Simulation summary

r2SCAN predicts that AlN (space group P63mc) (remark: a coarse k-mesh leaves it low) has an electronic permittivity of 4.2. In the lab, AlN (zinc blende, F-43m) shows an electronic permittivity of 4.2.
HSE06 gives InN (space group P63mc) (remark: a coarse k-mesh leaves it low) an electronic permittivity of 6.8. Experimentally, InN (wurtzite, P63mc) has an electronic permittivity of 8.4 (300 K).
r2SCAN predicts that PbSe (space group Fm-3m) (remark: a coarse k-mesh leaves it low) has an electronic permittivity of 16.5. In the lab, it shows an electronic permittivity of 23 (1e+17 carriers per cm³, 298 K, bulk n-type, oscillator fit, far-infrared reflectivity).
r2SCAN predicts that Ga2AsP (space group P-4m2) (remark: a coarse k-mesh leaves it low) has an electronic permittivity of 10.0.
r2SCAN predicts that SrTiO3 (space group Pm-3m) (remark: a coarse k-mesh leaves it low) has an electronic permittivity of 5.6. As measured, it has an electronic permittivity of 5.2 (perovskite).
r2SCAN predicts that LaGaO3 (space group Pnma) (remark: a coarse k-mesh leaves it low) has an electronic permittivity of 4.6.
r2SCAN gives ZnGeAs2 (space group I-42d) (remark: a coarse k-mesh leaves it low) an electronic permittivity of 12.0.
r2SCAN gives InGaAs2 (space group P-4m2) (remark: a coarse k-mesh leaves it low) an electronic permittivity of 11.9.